the reaction cyclo[CCHCHCHCH]* → CHCHCHCCH* on Co/Si-terminated CoSi2(110) / rev-vdW-DF2 (remark: not checked against measurements) / reaction energy (each species adsorbed separately) -0.42 eV
amorphous indium gallium zinc oxide with an atomic ratio of In:Ga:Zn = 3:1:1, O atom (bonded to 3 In; 2.90 Å from the defect) (the lower in coupling of 2 such) at interstitial H (charge -1; as H on metal; nearest metals In at 1.8 Å, In at 2.2 Å, In at 2.8 Å, Ga at 3.6 Å and In at 3.6 Å) / LAK on r²SCAN geometries (remark: such values missed their lab check; a learned potential made the glass; the structure isn't a minimum in HSE06; usually not the lowest form at this charge; includes a lasting rearrangement of the glass) / quadrupole coupling C_Q of ¹⁷O 3.94 MHz
Ir (space group Fm-3m), random distribution of I on the Ir sublattice, 2.9 defects per 100 lattice sites / LDA on PBEsol geometries / density of states at the Fermi level 0.91 states/(eV atom)
monoclinic HfO2 (space group P21/c), Br on O's site, on the 4e site with 3 Hf + 1 O neighbours at a mean 2.19 Å / r²SCAN / Bader charge of the Br atom (defect charge +3) 0.18 e
the reactant complex of the gas-phase protolysis Al(CH3)(OH)2 + H2O → Al(OH)3 + CH4, singlet / PW6B95-D3(BJ)//ωB97X-D3(BJ) (remark: not checked against measurements) / enthalpy at 298 K relative to the separated reactants -77.7 kJ/mol
zinc-blende InP (space group F-43m), P on In's site next to a vacancy of In, charge 0, spin 1/2, about Cs symmetry, nucleus: P with 4 In at 2.56 to 2.58 Å, 4.07 Å from the atom with the most spin, mean of 2 alike / DD-PBE0 on HSE06 geometries (remark: a lower, rearranged state exists) / net spin on the atom (in its Voronoi cell) 0.044 electrons
4H-SiC, silicon–chlorine defect pair (Si_C–Cl_C), 4H polytype, charge +2, spin 1/2, on the hexagonal site of C and the quasi-cubic site of C, about Cs symmetry, nucleus: Cl with 4 Si at 2.23 to 2.54 Å, part of the defect, 2.54 Å from the atom with the most spin / HSE / quadrupole coupling eQVzz/h of ³⁵Cl 9.93 MHz / field-gradient asymmetry η 0.34 / net spin on the atom (in its Voronoi cell) 0.020 electrons / net s spin on the atom (in its PAW sphere) 0.007 electrons / net p spin on the atom (in its PAW sphere) 0.004 electrons / net d spin on the atom (in its PAW sphere) 0.002 electrons
isolated Ir adatom at the A-type step (square microfacet) of Pd(111) / r²SCAN+rVV10 (remark: this method missed its lab check on metal adatoms; the adatom is metastable, as it's lower once it enters or rearranges the surface; functionals disagree on its spin; the slab's magnetism may be an artefact) / adsorption energy at the step's foot, from the free atom (negative if bound) -5.764 eV
Ru(PF3)5 on the (0001) surface of ruthenium precovered with 1.9 PF3 species per nm², 1.59 nm² of surface per periodic cell / RPBE//rev-vdW-DF2 (remark: the same calculation in rev-vdW-DF2 missed its lab check on clean surfaces) / adsorption energy (negative if bound) 0.46 eV / change in adsorption energy from the clean surface (positive if weaker) 0.05 eV
hydroxyl-terminated wurtzite ZnO(0001) with bridging OH at a surface density of 5.6 nm⁻², O atom (bonded to C; accepting an H bond from O) of intact adsorbed acetylacetone (enol), adsorbed at an areal density of 0.92/nm² / PBEsol ΔSCF on r²SCAN+rVV10 geometries (remark: the slab has an unscreened polarization field; the slab's own field lowers the top's lines by roughly 0.2 eV against the substrate's; at best metastable, as a reacted form is lower; a bond of the surface opens) / core-level O 1s binding energy (from the vacuum level of the adsorbate-free surface, calibrated to one measured line) 534.70 eV / core-level O 1s binding-energy shift (relative to the substrate's own line) 1.18 eV
Al1 Ni3 (space group Pm-3m), V_Ni–N complex, N in 5-fold Ni coordination / RPBE on rescaled r²SCAN geometries (remark: not checked against measurements; run without spin, though r2SCAN would give the crystal moments) / binding energy of interstitial N to the vacancy (positive if they attract, without zero-point energy) 0.36 eV / binding energy of interstitial N to the vacancy (positive if they attract, with zero-point energy from r2SCAN) 0.37 eV
amorphous SiO2 with a surface OH concentration of 4.1 × 10¹⁴ cm⁻², etch step (*O)2Si(OH)2 + HF(g) + NH3(g) → (*O)SiF(OH)2 + *OH + NH3(g) (HF breaking the Si-O back bond, with NH3 as the proton's relay), starting geometry around one Si atom: Si-O bonds of 1.60, 1.63, 1.64 and 1.64 Å, in a cell of 1.45 nm² / RPBE//r²SCAN+rVV10 (remark: r2SCAN+rVV10 missed its lab check on barriers; a higher saddle may lie on the way; one patch of a glass that a learned potential made; one site of one small amorphous model; the saddle covers only a later part of the step; the saddle covers only part of the step; the surface is metastable, as it has a lower form) / reverse barrier (from the adsorbed products) 0.24 eV